r²SCAN+rVV10 gives a short-circuited TiC(111)/Al0.67Sc0.33N(0001)/TiC(111) capacitor with a wurtzite film and Ti-terminated electrodes (8 cation planes thick, ordered alloy with zigzag chains of the rarer cation, rock-salt TiC strained to fit the film, abrupt single-domain model) (remark: not checked against measurements) an average out-of-plane polar cation–anion displacement in the bulk of 0.50 Å.